When NaPF6 (R-3) is calculated with DFT-PBE, the crystallographic density D$_x$ is 2.38 g/cm^3, the energy relative to competing phases is -110 meV/atom and the atomization energy per atom is 4.16 eV per atom. As measured, NaPF6 (Fm-3m) has a density of 2.369 g/cm³ (298 K). When LaMnO$_4$Sr (Cmmm, No. 65) is calculated with r2SCAN+U+rVV10, the atomic volume is 13.5 Å³/atom. When Ag$_2$Hg$_2$Mn (C2/m, No. 12) is calculated with DFT-r2SCAN, the crystallographic density D$_x$ is 11.31 g/cm^3, the atomization energy per atom is 1.89 eV per atom and the total density of states (TDOS) at E$_F$ is 0.35 per eV per atom. We ran DFT-HSE06 on AlLiS$_2$ (I4$_1$/amd, No. 141) and found that its calculated electronic band gap is 2.71 eV. When NaOsSn4 (I4/mcm) is calculated with DFT-r2SCAN, the crystallographic density D$_x$ is 8.39 g/cm^3, the atomization energy per atom is 3.70 eV per atom and the total density of states (TDOS) at E$_F$ is 0.38 per eV per atom. We ran r2SCAN+rVV10 on Hf5BeTe2 (I4/mcm) and found that its crystallographic density D$_x$ is 12.19 g/cm^3, its energy relative to competing phases is 34 meV/atom, its atomization energy per atom is 5.74 eV per atom and its total density of states (TDOS) at E$_F$ is 0.47 per eV per atom. We ran DFT-r2SCAN on Y2Os2Al2B (I4/mmm) and found that its crystallographic density D$_x$ is 7.97 g/cm^3, its atomization energy per atom is 5.96 eV per atom and its total density of states (TDOS) at E$_F$ is 0.44 per eV per atom. When BiLaSb$_4$ (P2$_1$/m, No. 11) is calculated with DFT-r2SCAN, the atomic volume is 32.7 Å³/atom. We ran r2SCAN+U on BaFeO$_6$RaTe (I$\bar{4}$m2, No. 119) and found that its calculated electronic band gap is 1.19 eV. We ran HSEsol on Cu$_2$HgI$_2$S (Cmc2$_1$, No. 36) and found that its ΔE$_f$ is -0.36 eV per atom. We ran DFT-r2SCAN on Ba$_2$Bi$_2$KO$_7$ (I4mm, No. 107) and found that its net spin moment is 0.00 μB/atom. When Al$_3$CoHf$_2$ (R$\bar{3}$m, No. 166) is calculated with DFT-r2SCAN, the atomic volume is 16.2 Å³/atom. When Ca$_7$Fe$_2$O$_{10}$ (I4/mmm, No. 139) is calculated with r2SCAN+U, the atomic volume is 13.5 Å³/atom. When CaCdP$_8$ (P1, No. 1) is calculated with DFT-r2SCAN, the ΔE$_f$ is -0.36 eV per atom. When Br$_6$Na$_3$W (R$\bar{3}$, No. 148) is calculated with r2SCAN+rVV10, the ΔE$_f$ is -1.21 eV per atom. We ran DFT-r2SCAN on FePd$_2$Te$_2$ (P2$_1$/m, No. 11) and found that its ΔE$_f$ is -0.26 eV per atom.